DFT results

With HSE06, we obtain for Ga_Zr-V_O in baddeleyite (zirconia) (charge 0, spin 1/2, on the O site with 3 Zr at a mean 2.09 Å, about C1 symmetry, nucleus: Zr with 6 O at 2.04 to 2.28 Å, 3.48 Å from the atom with the most spin) (remark: hardly checked against measurements for such a metal; this charge is never the stable one; much of the isotropic part may be the PAW potential's error; the isotropic part is numerically unsure by about 3 MHz; the orbital term is left out, and may be large; the isotropic part lacks core polarization) an isotropic ⁹¹Zr hyperfine coupling a of -43.8 MHz.